Bismuth at the tin position in PbSnSeTe in R3m, No. 160 (1 out of 7) was studied in rVV10, where its lattice parameter a equals 4.495 Å, its average nearest-neighbor distance at the 6-coordinate dopant site equals 3.127 Å and its relative variation of the volume per atom equals -0.534 %.